DFT results

A Si-on-Al substitution (Si(Al)) (12-fold site) in G-phase Ti6Ni7Al16 (1 of 16 replaced) was studied in PET-OMat-S (machine-learned potential), where its substitutional energy equals -0.37 eV.
A Ni-on-Cu substitution (Ni(Cu)) in V2CuAl [No. 123] (1 of 8 replaced) was studied in DFT (r2SCAN), where its substitutional energy equals -0.39 eV.
A P-on-In substitution (P(In)) in InBi [No. 129] (1 of 16 replaced) was studied in SOGGA (remark: doubtful: it includes the strain energy of another functional's geometry), where its substitutional energy equals 0.80 eV.
Within hybrid DFT (HSE06), Rh substituting for Cu in Cu3N [Pm-3m] (1 in 24) (remark: doubtful: the run may have ended in a false, metastable or unconverged electronic or spin state) is found to have a substitutional energy of 1.65 eV.
Fe substituting for In (site 1 of 3) in In7Te10 [R32] (1 in 14) was studied in r2SCAN+rVV10, where its substitutional energy equals 1.83 eV.
Within vdW-DF2, a Li-on-Mo substitution (Li(Mo)) in CuMoO4-III (1 of 4 replaced) (remark: not the ground state; doubtful: it includes the strain energy of another functional's geometry) is found to have a substitutional energy of 7.78 eV.
A Cu-on-Pd substitution (Cu(Pd)) in MgPd3Au3 [No. 176] (1 of 12 replaced) was studied in DFT (PBEsol), where its substitutional energy equals 0.35 eV.
A Hf-on-Zr substitution (Hf(Zr)) in PbZrO3 [No. 55] (1 of 8 replaced) was studied in r2SCAN+rVV10 (remark: doubtful: it includes the strain energy of another functional's geometry), where its substitutional energy equals -0.23 eV.